With transition-state theory on rev-vdW-DF2//r2SCAN+rVV10 (no better than guessing on published processes), we obtain for the initial uptake of AlCl3 with no inhibitor on bare Mo(110) surface relative to amorphous SiO2 with 4.1 OH nm⁻² (10 Pa precursor partial pressure) (remark: this method missed its lab check on sticking probabilities; first steps on ideal surfaces, not a film's selectivity; one patch of a glass that a learned potential made; the reference surface relaxed to a lower form; the slab has a lower form; this approach missed its lab check on selectivity; uptake on Mo(110) may be too high; uptake on SiO2 may be too high) a log10 of the relative uptake rate on Mo(110) versus SiO2 at 150 °C of 0.0, a log10 of the relative uptake rate on Mo(110) versus SiO2 at 250 °C of 0.0 and a log10 of the relative uptake rate on Mo(110) versus SiO2 at 350 °C of 0.0.